[r²SCAN] tungsten (Im-3m), ordered alloy with Pd substituting for 1 of 16 W atoms, charge-neutral W15Pd cell with Pm-3m symmetry (remark: good to about 1 Å³): solute-induced change in volume ΔV per atom of palladium, referenced to the pure matrix = -0.5 Å³